HfTi₂MoN₄ (P2/m) by PBEsol (remark: doubtful: the cell and its end members may not have kept one structure) → enthalpy of mixing ΔH_mix from the R3̄m end members Ti₃MoN₄ and Hf₃MoN₄ 11.94 meV/atom